Task: estimate the r2SCAN+U+rVV10 result for MnCaCl4 in I4_1/a.
Answer: calculated density 2.74 g/cc and ΔE vs. competing phases 34 meV/atom